r2SCAN+DMFT at 600 K with a fixed double counting run on TaNiB in Pnma, double counting: fixed, bands: r2scan, kelvin: 600 finished: relative DMFT spectral weight of the magnetic ions at the poorer gap edge (taken as 0 for no gap or a gap set by a wide band) = 0.00 %